DFT results

niobium tungsten germanide (Nb2WGe6) in C222 by r2SCAN meta-GGA → computed band gap 0.00 eV